Simulation summary

| formula | symmetry | system | method | remark | activation energy for W-vacancy-mediated diffusion at equilibrium under W-rich conditions, referenced to the most stable site [eV] | activation energy for Si-vacancy-mediated diffusion at equilibrium under W-rich conditions, referenced to the most stable site [eV] | activation energy for W-vacancy-mediated diffusion at equilibrium under Si-rich conditions, referenced to the most stable site [eV] | activation energy for Si-vacancy-mediated diffusion at equilibrium under Si-rich conditions, referenced to the most stable site [eV] |
|---|---|---|---|---|---|---|---|---|
| WSi2 | I4/mmm | dissolved Cu, rich limits set by the pure elements or spontaneous vacancies, ignoring other compounds | optB86b-vdW on r2SCAN geometries | the same calculation in r2SCAN missed its lab check; may not be converged with the cell's size; this route is in doubt | 11.38 | 2.52 | 9.08 | 2.98 |